Simulation summary

formula & symmetry & system & functional & result \\
\hline
ScIn2AlN4 & R-3m & +3.6% biaxial strain in the (0001) plane & DD-PBE0 & calculated electronic band gap 2.1 eV \\
BaBi2O6 & P-31m & - & MN12-L & hole effective mass (harmonic mean over directions) 2.419 m₀ \\